When CaRh2GaSi in I4mm is calculated with r²SCAN (remark: metallic, and in good metals electrons carry most of the heat), the electronic thermal conductivity by Wiedemann Franz at 300 K is 49 W/(m K), the bulk over shear modulus is 1.92, the longitudinal sound speed is 5.39 km/s, the transverse sound speed is 2.99 km/s, the mean sound speed is 3.33 km/s, the Debye temperature is 383 K and the minimum lattice thermal conductivity is 0.94 W/(m K). We ran r²SCAN on NiCu in No. 141 (remark: metallic, and in good metals electrons carry most of the heat) and found that its electronic thermal conductivity by Wiedemann Franz at 300 K is 110 W/(m K), its bulk over shear modulus is 2.56, its longitudinal sound speed is 5.55 km/s, its transverse sound speed is 2.82 km/s, its mean sound speed is 3.16 km/s, its Debye temperature is 423 K and its minimum lattice thermal conductivity is 1.3 W/(m K). We ran r²SCAN on Mg6Ir2Au in No. 164 (remark: metallic, and in good metals electrons carry most of the heat) and found that its electronic thermal conductivity by Wiedemann Franz at 300 K is 41 W/(m K), its bulk over shear modulus is 3.13, its longitudinal sound speed is 4.00 km/s, its transverse sound speed is 1.89 km/s, its mean sound speed is 2.13 km/s, its Debye temperature is 247 K and its minimum lattice thermal conductivity is 0.66 W/(m K). When BaCa3Pd in No. 221 is calculated with r²SCAN (remark: metallic, and in good metals electrons carry most of the heat), the electronic thermal conductivity by Wiedemann Franz at 300 K is 17 W/(m K), the bulk over shear modulus is 2.07, the longitudinal sound speed is 3.58 km/s, the transverse sound speed is 1.94 km/s, the mean sound speed is 2.17 km/s, the Debye temperature is 190 K and the minimum lattice thermal conductivity is 0.36 W/(m K). When Sc2TiB6 in No. 191 is calculated with r²SCAN (remark: metallic, and in good metals electrons carry most of the heat), the electronic thermal conductivity by Wiedemann Franz at 300 K is 66 W/(m K), the bulk over shear modulus is 0.96, the longitudinal sound speed is 11.4 km/s, the transverse sound speed is 7.54 km/s, the mean sound speed is 8.25 km/s, the Debye temperature is 1160 K and the minimum lattice thermal conductivity is 3.3 W/(m K). When NiAgZn2 in No. 123 is calculated with r²SCAN (remark: metallic, and in good metals electrons carry most of the heat), the electronic thermal conductivity by Wiedemann Franz at 300 K is 91 W/(m K), the bulk over shear modulus is 3.22, the longitudinal sound speed is 4.46 km/s, the transverse sound speed is 2.09 km/s, the mean sound speed is 2.35 km/s, the Debye temperature is 294 K and the minimum lattice thermal conductivity is 0.84 W/(m K). We ran r²SCAN on YGa in No. 63 (remark: metallic, and in good metals electrons carry most of the heat) and found that its electronic thermal conductivity by Wiedemann Franz at 300 K (PBEsol) is 15 W/(m K), its bulk over shear modulus is 1.46, its longitudinal sound speed is 5.00 km/s, its transverse sound speed is 2.99 km/s, its mean sound speed is 3.31 km/s, its Debye temperature is 342 K and its minimum lattice thermal conductivity is 0.74 W/(m K). When CuAl2-type Ta2Ni in I4/mcm is calculated with r²SCAN (remark: metallic, and in good metals electrons carry most of the heat), the electronic thermal conductivity by Wiedemann Franz at 300 K is 18 W/(m K), the bulk over shear modulus is 2.36, the longitudinal sound speed is 4.91 km/s, the transverse sound speed is 2.55 km/s, the mean sound speed is 2.86 km/s, the Debye temperature is 342 K and the minimum lattice thermal conductivity is 0.90 W/(m K). We ran r²SCAN on LaAl in No. 63 (remark: metallic, and in good metals electrons carry most of the heat) and found that its electronic thermal conductivity by Wiedemann Franz at 300 K is 16 W/(m K), its bulk over shear modulus is 1.54, its longitudinal sound speed is 4.45 km/s, its transverse sound speed is 2.62 km/s, its mean sound speed is 2.91 km/s, its Debye temperature is 290 K and its minimum lattice thermal conductivity is 0.61 W/(m K). We ran r²SCAN on Pd2AuAl in No. 123 (remark: metallic, and in good metals electrons carry most of the heat) and found that its electronic thermal conductivity by Wiedemann Franz at 300 K is 120 W/(m K), its bulk over shear modulus is 3.38, its longitudinal sound speed is 4.40 km/s, its transverse sound speed is 2.02 km/s, its mean sound speed is 2.28 km/s, its Debye temperature is 275 K and its minimum lattice thermal conductivity is 0.77 W/(m K). When InTi4N2S in No. 187 is calculated with r²SCAN (remark: metallic, and in good metals electrons carry most of the heat), the electronic thermal conductivity by Wiedemann Franz at 300 K is 22 W/(m K), the bulk over shear modulus is 1.51, the longitudinal sound speed is 7.30 km/s, the transverse sound speed is 4.33 km/s, the mean sound speed is 4.79 km/s, the Debye temperature is 603 K and the minimum lattice thermal conductivity is 1.6 W/(m K). When CaCu4In in No. 216 is calculated with r²SCAN (remark: metallic, and in good metals electrons carry most of the heat), the electronic thermal conductivity by Wiedemann Franz at 300 K is 51 W/(m K), the bulk over shear modulus is 2.34, the longitudinal sound speed is 4.57 km/s, the transverse sound speed is 2.39 km/s, the mean sound speed is 2.67 km/s, the Debye temperature is 319 K and the minimum lattice thermal conductivity is 0.84 W/(m K). We ran r²SCAN on Sc2SiS in No. 63 (remark: metallic, and in good metals electrons carry most of the heat) and found that its electronic thermal conductivity by Wiedemann Franz at 300 K is 19 W/(m K), its bulk over shear modulus is 1.47, its longitudinal sound speed is 7.56 km/s, its transverse sound speed is 4.51 km/s, its mean sound speed is 4.99 km/s, its Debye temperature is 568 K and its minimum lattice thermal conductivity is 1.3 W/(m K). We ran r²SCAN on BaCu2Ga in R-3m (remark: metallic, and in good metals electrons carry most of the heat) and found that its electronic thermal conductivity by Wiedemann Franz at 300 K is 33 W/(m K), its bulk over shear modulus is 2.48, its longitudinal sound speed is 3.73 km/s, its transverse sound speed is 1.91 km/s, its mean sound speed is 2.14 km/s, its Debye temperature is 226 K and its minimum lattice thermal conductivity is 0.53 W/(m K). We ran r²SCAN on EuAg4In8 in No. 139 (remark: metallic, and in good metals electrons carry most of the heat) and found that its electronic thermal conductivity by Wiedemann Franz at 300 K (PBEsol) is 28 W/(m K), its bulk over shear modulus is 3.22, its longitudinal sound speed is 3.18 km/s, its transverse sound speed is 1.49 km/s, its mean sound speed is 1.68 km/s, its Debye temperature is 176 K and its minimum lattice thermal conductivity is 0.43 W/(m K). We ran r²SCAN on La3Pt2 in No. 148 (remark: metallic, and in good metals electrons carry most of the heat) and found that its electronic thermal conductivity by Wiedemann Franz at 300 K is 3.4 W/(m K), its bulk over shear modulus is 5.14, its longitudinal sound speed is 2.89 km/s, its transverse sound speed is 1.14 km/s, its mean sound speed is 1.29 km/s, its Debye temperature is 126 K and its minimum lattice thermal conductivity is 0.31 W/(m K). When cubic perovskite ScRh3B is calculated with r²SCAN (remark: metallic, and in good metals electrons carry most of the heat), the electronic thermal conductivity by Wiedemann Franz at 300 K is 26 W/(m K), the bulk over shear modulus is 2.06, the longitudinal sound speed is 6.32 km/s, the transverse sound speed is 3.43 km/s, the mean sound speed is 3.83 km/s, the Debye temperature is 476 K and the minimum lattice thermal conductivity is 1.3 W/(m K). We ran r²SCAN on CsCl-type YAl (remark: metallic, and in good metals electrons carry most of the heat) and found that its electronic thermal conductivity by Wiedemann Franz at 300 K is 33 W/(m K), its bulk over shear modulus is 1.73, its longitudinal sound speed is 5.33 km/s, its transverse sound speed is 3.05 km/s, its mean sound speed is 3.38 km/s, its Debye temperature is 352 K and its minimum lattice thermal conductivity is 0.78 W/(m K). When Y2ZrRh3 in P-3m1 is calculated with r²SCAN (remark: metallic, and in good metals electrons carry most of the heat), the electronic thermal conductivity by Wiedemann Franz at 300 K (PBEsol) is 35 W/(m K), the bulk over shear modulus is 3.98, the longitudinal sound speed is 4.60 km/s, the transverse sound speed is 2.00 km/s, the mean sound speed is 2.25 km/s, the Debye temperature is 251 K and the minimum lattice thermal conductivity is 0.67 W/(m K). When YCoIrSi2 in No. 119 is calculated with r²SCAN (remark: metallic, and in good metals electrons carry most of the heat), the electronic thermal conductivity by Wiedemann Franz at 300 K is 49 W/(m K), the bulk over shear modulus is 1.58, the longitudinal sound speed is 6.09 km/s, the transverse sound speed is 3.57 km/s, the mean sound speed is 3.96 km/s, the Debye temperature is 473 K and the minimum lattice thermal conductivity is 1.2 W/(m K). We ran r²SCAN on SrCuSi in No. 187 (remark: metallic, and in good metals electrons carry most of the heat) and found that its electronic thermal conductivity by Wiedemann Franz at 300 K is 41 W/(m K), its bulk over shear modulus is 2.13, its longitudinal sound speed is 4.82 km/s, its transverse sound speed is 2.59 km/s, its mean sound speed is 2.89 km/s, its Debye temperature is 305 K and its minimum lattice thermal conductivity is 0.70 W/(m K). We ran r²SCAN on Rh3Cu in No. 139 (remark: metallic, and in good metals electrons carry most of the heat) and found that its electronic thermal conductivity by Wiedemann Franz at 300 K is 60 W/(m K), its bulk over shear modulus is 2.23, its longitudinal sound speed is 5.84 km/s, its transverse sound speed is 3.09 km/s, its mean sound speed is 3.46 km/s, its Debye temperature is 435 K and its minimum lattice thermal conductivity is 1.2 W/(m K). When RhIrCuSi in No. 216 is calculated with r²SCAN (remark: metallic, and in good metals electrons carry most of the heat), the electronic thermal conductivity by Wiedemann Franz at 300 K (PBEsol) is 130 W/(m K), the bulk over shear modulus is 2.86, the longitudinal sound speed is 5.55 km/s, the transverse sound speed is 2.71 km/s, the mean sound speed is 3.05 km/s, the Debye temperature is 390 K and the minimum lattice thermal conductivity is 1.1 W/(m K). We ran r²SCAN on ordered Mg0.625Hg0.375 in No. 193 (remark: metallic, and in good metals electrons carry most of the heat) and found that its electronic thermal conductivity by Wiedemann Franz at 300 K is 53 W/(m K), its bulk over shear modulus is 1.77, its longitudinal sound speed is 3.45 km/s, its transverse sound speed is 1.96 km/s, its mean sound speed is 2.17 km/s, its Debye temperature is 233 K and its minimum lattice thermal conductivity is 0.53 W/(m K).